Computed values

Calculations on the (11-20) surface of Ti2CSb (space group R-3m) (4.8 Å film) with r²SCAN yield an E_vac − EF of 4.17 eV.
Calculations on a (100) slab of Pd3Bi (space group #51) (7.0 Å thick) with r²SCAN yield an E_vac − EF of 4.61 eV.